Calculated properties

| compound | space group | system | functional | atomic volume [Å^3/atom] |
|---|---|---|---|---|
| SiIn | No. 119 | under 1.5 GPa pressure | PET-OMat-S (machine-learned potential) | 21.1 |
| MoNb5C3N3 | No. 156 | (0001)-plane biaxial strain: -1.5% | SevenNet-l3i5 (machine-learned potential) | 10.8 |